wurtzite-type AlN with lutetium substituted on 33.3% of the cation sites, (0001) film, ε<sub>xx</sub> = ε<sub>yy</sub> = +3%, single SQS cell (Al<sub>32</sub>Lu<sub>16</sub>N<sub>48</sub>) by GGA-PBEsol (remark: not checked against measurements) → static dielectric constant perpendicular to c at fixed strain 10.41, static dielectric constant along c at fixed strain 15.41